First-principles data

transition-state theory on optB88-vdW//r2SCAN+rVV10 (no better than guessing on published processes) gives the initial uptake of bis(acetylacetonato)dicarbonylruthenium with no inhibitor on pair of bare Ru(0001) and, as its reference, amorphous Al₂O₃ with 7.2 OH/nm² (precursor partial pressure 10 Pa) (remark: r2SCAN+rVV10 missed its lab check on sticking probabilities; first steps on ideal surfaces, not a film's selectivity; one patch of a glass that a learned potential made; the limits are for a further step that takes 1 s or no time; the slab has a lower form; this approach missed its lab check on selectivity; uptake on Ru(0001) may be too high) a lower limit of log_10[R_uptake(Ru(0001))/R_uptake(Al₂O₃)] at 150 °C of 0.0 and an upper bound of log_10(r_Ru(0001)/r_Al₂O₃), r = uptake rate, at 150 °C of 11.2.